r²SCAN gives F_{O}-Zn_{Sn} in rutile SnO2 (charge state -1) (remark: such values missed their lab check, which had only other elements) an initial-state ΔBE(Sn 3d) vs. defect-free crystal (single atom at r = 2.5 Å from defect center) of -0.15 eV, an initial-state ΔBE(Sn 3d) vs. defect-free crystal (single atom at r = 3.0 Å from defect center) of 0.01 eV, an initial-state ΔBE(Sn 3d) vs. defect-free crystal (single atom at r = 4.0 Å from defect center) of -0.70 eV, an initial-state ΔBE(Sn 3d) vs. defect-free crystal (single atom at r = 4.1 Å from defect center) of -0.44 eV and an initial-state ΔBE(Sn 3d) vs. defect-free crystal (single atom at r = 4.6 Å from defect center) of -0.47 eV.